Calculated properties

formula & symmetry & case & theory & result \\
\hline
BeZnSeTe & R3m & - & HSE06 & calculated minimum direct band gap 2.519 eV \\
trigonal ordered Mg$_{0.5}$Zn$_{0.5}$O & No. 156 & +3% strain applied along the [0001] axis & PBEsol & conduction-band effective mass 0.24 m_0 \\